[r2SCAN meta-GGA] YbClF [P4/nmm]: K/G = 1.95, longitudinal speed of sound = 3.80 km/s, transverse wave speed c_T = 2.10 km/s, average speed of sound = 2.34 km/s, Debye temperature (Θ_D) = 270 K, minimal lattice thermal conductivity (k_min) = 0.67 W/m·K